DFT results

compound; space group; case; theory; remark; A_iso(³¹P) [MHz]; ³¹P anisotropic hyperfine coupling constant b (A∥ = a + 2b) [MHz]
zinc-blende gallium phosphide; -; Si_Ga-V_Ga pair, charge -1, spin 1/2, about C1 symmetry, nucleus: P with 4 Ga at 2.36 to 2.38 Å, 3.84 Å from the atom with the most spin, the lower in isotropic coupling's size of 2 such; r2SCAN on HSE06 geometries; the isotropic part lacks core polarization; 44.7; 16.9
zinc-blende indium phosphide; F-43m; Mg_In-V_P pair, charge +1, spin 1/2, about C3v symmetry, nucleus: P with 4 In at 2.52 to 2.59 Å, 2.52 Å from the atom with the most spin, mean of 3 alike; HSE; "this charge is never the stable one; the isotropic part lacks core polarization"; 15.9; 9.37
4H-SiC; P63mc; F on C's site next to P on C's site, 4H polytype, charge +1, spin 1/2, on the quasi-cubic site of C and the quasi-cubic site of C, about C1 symmetry, nucleus: P with 4 Si at 2.16 to 2.24 Å, part of the defect, 3.54 Å from the atom with the most spin; DD-PBE0 on HSE06 geometries; the isotropic part lacks core polarization; 55.1; 6.48
zircon-type hafnium silicate; -; P_Si-H_i pair, charge -1, spin 1/2, about C1 symmetry, nucleus: P with 1 H at 1.40 Å and 4 O at 1.69 to 1.78 Å, part of the defect and with the most spin; r2SCAN on HSE06 geometries; "this charge is never the stable one; the isotropic part lacks core polarization"; 2311; 136